DFT results

amorphous SiO2 with 4.1 OH per nm², reaction O-H* + HfCl4 → O-HfCl3* + HCl at a full inhibitor layer of methanesulfonic acid (bound by MeSO3H + OH* → CH3SO3* + H2O; 3.4 per nm²), less one molecule per cell,, 1.45 nm² cell, gas at 10 Pa by transition-state theory on optB88-vdW//r²SCAN+rVV10 (remark: not checked against measurements; one patch of a glass that a learned potential made; the slab has a lower form; with estimated vibrations) => lg(r_net / s⁻¹) per site, competing pathways excluded, T = 150 °C 3.7, lg(r_net / s⁻¹) per site, competing pathways excluded, T = 250 °C 3.2, lg(r_net / s⁻¹) per site, competing pathways excluded, T = 350 °C 2.6